Simulation summary

Task: estimate the DFT-r2SCAN result for PdZr2S4 (Fd-3m).
Answer: solar absorptance of an opaque sample 59 %, daylight transmission at 10 nm thickness 38 % and absorptive part ε2 of the interband dielectric function averaged from 800 to 2500 nm 13

Task: estimate the r²SCAN+rVV10 result for Rb3NbBr6 (P21/c).
Answer: calculated electronic band gap 0.63 eV